At the r2SCAN level, Tl3Bi (R-3m) shows a formation enthalpy of 0.01 eV per atom. According to r2SCAN+rVV10, rhombohedral As2 Ba1 Ga2 O7 (R-3) has a formation enthalpy of -2.05 eV per atom. At the r2SCAN+rVV10 level, tetragonal B2 C1 Nd1 Pt2 (I4/mmm) shows a formation enthalpy of -0.71 eV per atom. According to PBEsol, tetragonal Ca1 Ge2 Ni2 (I4/mmm) has a formation enthalpy of -0.59 eV per atom. According to r2SCAN, orthorhombic Cd2 I1 P1 (Pmc2_1) has a formation enthalpy of -0.40 eV per atom. At the r2SCAN+rVV10 level, cubic Cl6 Cs2 Si1 (Fm-3m) shows a formation enthalpy of -1.89 eV per atom. At the r2SCAN level, orthorhombic Al1 Ca1 Zn1 (Imma) shows a formation enthalpy of -0.33 eV per atom. At the PBE level, HfCrAl6 (Cmmm) shows a formation enthalpy of -0.20 eV per atom. At the r2SCAN level, rhombohedral Cs1 F3 Ra1 (R3c) shows a formation enthalpy of -3.51 eV per atom. At the r2SCAN level, tetragonal Cr1 K1 S1 (P4/nmm) shows a formation enthalpy of -0.79 eV per atom. According to r2SCAN, monoclinic Cl2 Nb1 Se2 (C2/m) has a formation enthalpy of -1.13 eV per atom. At the r2SCAN level, trigonal H2 Sc2 Si1 (P-3m1) shows a formation enthalpy of -0.61 eV per atom. According to r2SCAN, Ti2In5 (Cmmm) has a formation enthalpy of -0.17 eV per atom. According to r2SCAN, InAlSe2S (R3m) has a formation enthalpy of -0.86 eV per atom. According to r2SCAN, Zr2N2Se (P63/mmc) has a formation enthalpy of -1.89 eV per atom. According to vdW-DF-cx, orthorhombic H1 In1 Se2 (Cmc2_1) has a formation enthalpy of -0.28 eV per atom.